CsSe$_3$TbZn (space group Cmcm) by HSEsol (remark: 4f levels left out) -> theoretical band gap 2.92 eV
CaGeLi$_2$Se$_4$ (space group I$\bar{4}$) by HSEsol -> theoretical band gap 3.03 eV
Co$_{15}$Ni$_2$Y$_2$ (space group C2/m) by r²SCAN -> theoretical band gap 0.00 eV
NiAs-type IrSn (space group P6$_3$/mmc) by r²SCAN -> theoretical band gap 0.00 eV
Br$_4$K$_2$Te (space group P4/mmm) by HSE06 -> theoretical band gap 1.83 eV
Lu2ZnSe4 (space group Fd-3m) by HSE06 with spin-orbit coupling -> theoretical band gap 0.88 eV
alpha-lanthanum sulfide by an optimally tuned hybrid with spin-orbit coupling -> theoretical band gap 2.08 eV [measured: La2S3 (phase not stated): band gap = 2.77 eV]
Na2PdH3 (space group Cmmm) by HSE06 -> theoretical band gap 0.49 eV